First-principles data

Calculations on a sheet of MgGeTi2O6 with MACE-MPA-0 (machine-learned potential) (remark: doubtful: the cell and its end members may not have kept one structure) yield a mixing enthalpy ΔH_mix with respect to GeTiO3 and MgTiO3 in the same 2D structure of -38.50 meV per atom.